DFT results

When a TiV2C2(01-18) slab [R-3m] is calculated with DFT-LDA, the surface energy σ is 2.74 J m⁻².